{"formula": "SrMg3GeN4(010) slab", "sg": "Cm", "xc": "r2SCAN", "ionization potential [eV]": 3.85}
{"formula": "boron oxide-II(010) slab", "xc": "r2SCAN", "ionization potential [eV]": 8.27}
{"formula": "CdPuO4(010) slab", "sg": "Cmmm", "xc": "r2SCAN", "ionization potential [eV]": 6.26}
{"formula": "Sn4S5(100) slab", "sg": "C2/m", "xc": "r2SCAN", "ionization potential [eV]": 5.19}
{"formula": "Li3MoO4(10-1) slab", "sg": "P-1", "xc": "r2SCAN", "ionization potential [eV]": 4.51}
{"formula": "Mg2BeN2", "sg": "I4/mmm", "case": "(110) surface", "xc": "r2SCAN", "ionization potential [eV]": 4.64}
{"formula": "InAsSe3(010) slab", "sg": "Cmc2_1", "xc": "r²SCAN+rVV10", "ionization potential [eV]": 5.69}
{"formula": "Cs2NaTlF6(100) slab", "sg": "Fm-3m", "xc": "r2SCAN", "ionization potential [eV]": 6.73}
{"formula": "MgP2(100) slab", "sg": "Pna2_1", "xc": "r2SCAN", "ionization potential [eV]": 4.63}
{"formula": "antimony phosphate(001) slab", "sg": "P2_1/m", "xc": "r²SCAN+rVV10", "ionization potential [eV]": 6.59}
{"formula": "Sb2TeBr(0001) slab", "sg": "R-3m", "xc": "r²SCAN+rVV10", "ionization potential [eV]": 4.20}
{"formula": "Pb3SnTe4", "sg": "P4/mmm", "case": "(110) surface", "xc": "r²SCAN+rVV10", "ionization potential [eV]": 4.53}